First-principles data

formula; symmetry; system; method; lowest optical phonon at the zone centre (negative if imaginary) [cm⁻¹]
monoclinic Ag2HgSnS3Se; Cm; +1% [010] uniaxial strain; r2SCAN; 19.26